We ran SOGGA on Cu₂BaAsP (I4mm, no. 107) and found that its electronic density of states near the Fermi level (within about 0.2 eV) is 0.470 states/eV per atom.
We ran PBEsol+SOC on AgNiLa₂ (P4/mmm, no. 123) and found that its electronic density of states near the Fermi level (within about 0.2 eV) is 1.120 states/eV per atom.
We ran OFR2 on Pt₂Ta (Cmcm, no. 63) (under uniaxial strain of -0.75% in the [100] direction) and found that its electronic density of states near the Fermi level (within about 0.2 eV) is 0.409 states/eV per atom, its energy relative to the unstrained structure is 4.863 meV per atom and its σ (uniaxial, tension positive) is -3.104 GPa.
When ordered Cd₀.₆Hg₀.₄S₀.₈Te₀.₂ (Imm2, no. 44) (biaxially strained by +3% in the (100) plane, cell otherwise fixed) is calculated with Stillinger-Weber (force field) (remark: without LO-TO splitting), the ω_max(Γ) is 353 cm-1.